DFT results

Formula, Space group, Method, Result
CdAl₂O₄, #111, DFT-HSE06, ρ 4.171 g/cm^3; average nearest-neighbor distance ⟨dNN⟩ 1.833 Å; a 4.224 Å; lattice constant c 5.141 Å; average of the 4 shortest interatomic distances from the Al site 1.773 Å
AgGa₃As₂Te₂, #115, DFT-HSE06, ρ 5.614 g/cm^3; average nearest-neighbor distance ⟨dNN⟩ 2.559 Å; a 4.145 Å; lattice constant c 12.43 Å; average of the 4 shortest interatomic distances from the Te site 2.700 Å
Ti₃Hf, #38, DFT-r2SCAN, ρ 7.179 g/cm^3; average nearest-neighbor distance ⟨dNN⟩ 2.895 Å; a 9.444 Å; b 3.018 Å; lattice constant c 5.228 Å; average of the 14 shortest interatomic distances from the Hf site 3.194 Å
HfTiMo₂, #123, DFT-r2SCAN, ρ 10.22 g/cm^3; average nearest-neighbor distance ⟨dNN⟩ 2.772 Å; a 3.256 Å; lattice constant c 6.407 Å; average of the 8 shortest interatomic distances from the Ti site 2.738 Å
Ba2SeS2, C2/m, DFT-PBEsol, ρ 4.645 g/cm^3; average nearest-neighbor distance ⟨dNN⟩ 2.780 Å; a 7.999 Å; b 5.960 Å; lattice constant c 6.364 Å; β (conventional cell) 100.2 degrees
Ca₅AsP₇, #8, DFT-r2SCAN, ρ 2.758 g/cm^3; average nearest-neighbor distance ⟨dNN⟩ 2.460 Å; a 6.955 Å; b 11.93 Å; lattice constant c 7.512 Å; β (conventional cell) 108.1 degrees
NaLi₂AgSr₂S₄, #8, DFT-r2SCAN, ρ 3.364 g/cm^3; average nearest-neighbor distance ⟨dNN⟩ 2.662 Å; a 15.82 Å; b 4.270 Å; lattice constant c 7.395 Å; β (conventional cell) 117.7 degrees
Tl2SBr2Cl4, I4/mmm, DFT-HSE06, ρ 4.744 g/cm^3; average nearest-neighbor distance ⟨dNN⟩ 2.626 Å; a 7.144 Å; lattice constant c 10.18 Å; nearest-neighbor distance averaged over Cl atoms 2.306 Å; nearest-neighbor distance averaged over Br atoms 2.478 Å